DFT results

| compound | space group | method | remark | heat of formation [eV/atom] |
|---|---|---|---|---|
| ordered Ga0.5Al0.5As0.5Sb0.5 | #26 | MS2 | doubtful: it includes the strain energy of another functional's geometry | -0.3 |
| VSiGe | #153 | HSE06 | - | -0.3 |